- YFeAl4 [Pmma]: PBEsol+DMFT largest long-lived d-shell local moment in the paramagnetic state 0.249 Bohr magnetons, largest instantaneous d-shell moment m<sub>inst</sub> 1.666 Bohr magnetons, m*/m<sub>band</sub> 1.230
- VSiSb [P4/nmm], Zr substituting for V, 1 in 8: PBEsol+DMFT largest long-lived d-shell local moment in the paramagnetic state 0.168 Bohr magnetons, largest instantaneous d-shell moment m<sub>inst</sub> 1.876 Bohr magnetons
- L12 trinickel aluminide, substitutional Fe impurity at the Al site (Fe<sub>Al</sub>), 25% Fe: PBEsol+DMFT largest long-lived d-shell local moment in the paramagnetic state 2.553 Bohr magnetons, largest instantaneous d-shell moment m<sub>inst</sub> 2.781 Bohr magnetons
- V<sub>4</sub>CrMn<sub>3</sub> [P4/mmm]: PBEsol+DMFT largest long-lived d-shell local moment in the paramagnetic state 0.256 Bohr magnetons, largest instantaneous d-shell moment m<sub>inst</sub> 1.940 Bohr magnetons
- half-Heusler TaCoSn [F-43m], P substituting for Sn, 1 in 8: PBEsol+DMFT largest long-lived d-shell local moment in the paramagnetic state 0.058 Bohr magnetons, largest instantaneous d-shell moment m<sub>inst</sub> 1.379 Bohr magnetons
- HfCrAl<sub>4</sub> [Pmma]: PBEsol+DMFT largest long-lived d-shell local moment in the paramagnetic state 1.066 Bohr magnetons, largest instantaneous d-shell moment m<sub>inst</sub> 2.199 Bohr magnetons
- Mn<sub>2</sub>Fe<sub>2</sub>NiPd<sub>2</sub> [I4mm]: PBEsol+DMFT largest long-lived d-shell local moment in the paramagnetic state 3.423 Bohr magnetons, largest instantaneous d-shell moment m<sub>inst</sub> 3.614 Bohr magnetons
- Zn3Mo2O9 [P21/m], As substituting for O (site 7 of 7), 1 in 18: PBEsol+DMFT largest long-lived d-shell local moment in the paramagnetic state 0.206 Bohr magnetons, largest instantaneous d-shell moment m<sub>inst</sub> 1.627 Bohr magnetons
- V<sub>2</sub>MoO<sub>6</sub> [P4<sub>2</sub>/mnm], (001)-oriented surface, 4.1 Å film: PBEsol+DMFT largest long-lived d-shell local moment in the paramagnetic state 0.767 Bohr magnetons, largest instantaneous d-shell moment m<sub>inst</sub> 1.715 Bohr magnetons
- V2TiMoS8 [Pmm2], neutral S vacancy (next to 2 Ti and 1 V), 24-atom cell: PBEsol+DMFT largest long-lived d-shell local moment in the paramagnetic state 0.479 Bohr magnetons, largest instantaneous d-shell moment m<sub>inst</sub> 1.841 Bohr magnetons
- CaPt<sub>7</sub>Bi<sub>2</sub>P<sub>2</sub> [I4/mmm], substitutional Co impurity at the Pt site (Co<sub>Pt</sub>) (12-fold site), 1 in 14: PBEsol+DMFT largest long-lived d-shell local moment in the paramagnetic state 1.801 Bohr magnetons, largest instantaneous d-shell moment m<sub>inst</sub> 1.918 Bohr magnetons
- WCo<sub>5</sub>Pt<sub>6</sub> [Cmmm], (010)-oriented surface, 11.3 Å film: PBEsol+DMFT largest long-lived d-shell local moment in the paramagnetic state 1.794 Bohr magnetons, largest instantaneous d-shell moment m<sub>inst</sub> 1.950 Bohr magnetons
- Pt<sub>7</sub>Ni [Fm-3m], neutral O in an interstitial position (O<sub>i</sub>), 32-atom cell: PBEsol+DMFT largest long-lived d-shell local moment in the paramagnetic state 0.707 Bohr magnetons, largest instantaneous d-shell moment m<sub>inst</sub> 1.089 Bohr magnetons
- Na4NiPtSe4 [Cm]: PBEsol+DMFT largest long-lived d-shell local moment in the paramagnetic state 0.029 Bohr magnetons, largest instantaneous d-shell moment m<sub>inst</sub> 0.929 Bohr magnetons
- 1T-vanadium(IV) selenide [P-3m1], substitutional Zr impurity at the vanadium site (Zr<sub>V</sub>), 1 in 9: PBEsol+DMFT (remark: not the ground state) largest long-lived d-shell local moment in the paramagnetic state 0.653 Bohr magnetons, largest instantaneous d-shell moment m<sub>inst</sub> 1.972 Bohr magnetons
- Ba<sub>3</sub>HfFe<sub>2</sub>O<sub>9</sub> [P-3m1]: PBEsol+DMFT largest long-lived d-shell local moment in the paramagnetic state 3.881 Bohr magnetons, largest instantaneous d-shell moment m<sub>inst</sub> 4.028 Bohr magnetons
- MgRu<sub>2</sub>Ge<sub>2</sub> [I4/mmm]: PBEsol+DMFT largest long-lived d-shell local moment in the paramagnetic state 0.044 Bohr magnetons, largest instantaneous d-shell moment m<sub>inst</sub> 1.419 Bohr magnetons, m*/m<sub>band</sub> 1.145
- Ir<sub>8</sub>Cu [I4/mmm], (110)-oriented surface, 5.7 Å film: PBEsol+DMFT largest long-lived d-shell local moment in the paramagnetic state 0.008 Bohr magnetons, largest instantaneous d-shell moment m<sub>inst</sub> 0.388 Bohr magnetons, m*/m<sub>band</sub> 1.000
- RhSn<sub>2</sub> [I4/mcm]: PBEsol+DMFT largest long-lived d-shell local moment in the paramagnetic state 0.051 Bohr magnetons, largest instantaneous d-shell moment m<sub>inst</sub> 1.154 Bohr magnetons
- Ta<sub>2</sub>MoCrN<sub>4</sub> [P-6m2]: PBEsol+DMFT largest long-lived d-shell local moment in the paramagnetic state 0.756 Bohr magnetons, largest instantaneous d-shell moment m<sub>inst</sub> 2.058 Bohr magnetons, m*/m<sub>band</sub> 1.454
- A15 niobium stannide [Pm-3n]: PBEsol+DMFT largest long-lived d-shell local moment in the paramagnetic state 0.176 Bohr magnetons, largest instantaneous d-shell moment m<sub>inst</sub> 1.746 Bohr magnetons, m*/m<sub>band</sub> 1.129
- pyrite-type SiN<sub>2</sub>, substitutional Ti impurity at the Si site (Ti<sub>Si</sub>), 1 in 16: PBEsol+DMFT largest long-lived d-shell local moment in the paramagnetic state 0.000 Bohr magnetons, largest instantaneous d-shell moment m<sub>inst</sub> 1.200 Bohr magnetons
- TiCo2Al2 [R3m]: PBEsol+DMFT largest long-lived d-shell local moment in the paramagnetic state 0.386 Bohr magnetons, largest instantaneous d-shell moment m<sub>inst</sub> 1.652 Bohr magnetons, m*/m<sub>band</sub> 1.577
- Fe<sub>2</sub>Si (diiron silicide) [P-3m1]: PBEsol+DMFT largest long-lived d-shell local moment in the paramagnetic state 2.319 Bohr magnetons, largest instantaneous d-shell moment m<sub>inst</sub> 2.586 Bohr magnetons
- Fe<sub>2</sub>AgS<sub>3</sub>, (001) film, about 11 Å thick: PBEsol+DMFT largest long-lived d-shell local moment in the paramagnetic state 2.212 Bohr magnetons, largest instantaneous d-shell moment m<sub>inst</sub> 2.587 Bohr magnetons
- MnCo2Sn [Fm-3m], Cd substituting for Sn, 25% Cd: PBEsol+DMFT largest long-lived d-shell local moment in the paramagnetic state 3.511 Bohr magnetons, largest instantaneous d-shell moment m<sub>inst</sub> 3.668 Bohr magnetons
- FePt<sub>3</sub>Cu<sub>2</sub> [Cmmm]: PBEsol+DMFT largest long-lived d-shell local moment in the paramagnetic state 2.778 Bohr magnetons, largest instantaneous d-shell moment m<sub>inst</sub> 2.951 Bohr magnetons
- beta-gallium monoselenide [P6<sub>3</sub>/mmc], substitutional Ni impurity at the Ga site (Ni<sub>Ga</sub>), 1 in 16: PBEsol+DMFT largest long-lived d-shell local moment in the paramagnetic state 0.614 Bohr magnetons, largest instantaneous d-shell moment m<sub>inst</sub> 1.053 Bohr magnetons
- juangodoyite Na<sub>2</sub>CuC<sub>2</sub>O<sub>6</sub>: PBEsol+DMFT largest long-lived d-shell local moment in the paramagnetic state 0.834 Bohr magnetons, largest instantaneous d-shell moment m<sub>inst</sub> 0.927 Bohr magnetons
- K<sub>2</sub>AgCuF<sub>6</sub> [I4/mmm]: PBEsol+DMFT largest long-lived d-shell local moment in the paramagnetic state 0.673 Bohr magnetons, largest instantaneous d-shell moment m<sub>inst</sub> 0.990 Bohr magnetons
- NiAu<sub>4</sub> [I4/m]: PBEsol+DMFT largest long-lived d-shell local moment in the paramagnetic state 0.462 Bohr magnetons, largest instantaneous d-shell moment m<sub>inst</sub> 1.010 Bohr magnetons, m*/m<sub>band</sub> 2.188
- WPd<sub>3</sub>Cu<sub>2</sub> [P4/mmm], (110)-oriented surface, 3.9 Å film: PBEsol+DMFT largest long-lived d-shell local moment in the paramagnetic state 0.017 Bohr magnetons, largest instantaneous d-shell moment m<sub>inst</sub> 0.715 Bohr magnetons, m*/m<sub>band</sub> 1.012